| compound | space group | case | functional | average displacement of first-nearest-neighbor atoms away from the defect site [Å] | maximum host-atom displacement Δr_max [Å] |
|---|---|---|---|---|---|
| Ti2CGe MAX phase | P63/mmc | neutral Ge vacancy, 32-atom cell | r²SCAN | -0.007 | 0.066 |
| half-Heusler LuNiBi | F4̄3m, no. 216 | neutral bismuth vacancy defect, cell size N_atoms = 24 | GGA-PBEsol | 0.107 | 0.107 |